Q: What does r²SCAN give for a 2D slab of ZrSnSSe3 (+1% uniaxial strain in its plane, at right angles to a shortest lattice vector) (remark: doubtful)?
A: The shortest bond length from Sn to its first coordination sphere is 2.600 Å.

Q: What does r²SCAN give for Pb3ZrTiSnO9 (Cm)?
A: The shortest bond length from Sn to its first coordination sphere is 2.009 Å and the maximum distance from Sn to its first-shell neighbors is 2.110 Å.

Task: estimate the r²SCAN result for Au6Sn5 (C2/c).
Answer: shortest bond length from Sn to its first coordination sphere 2.702 Å and maximum distance from Sn to its first-shell neighbors 3.178 Å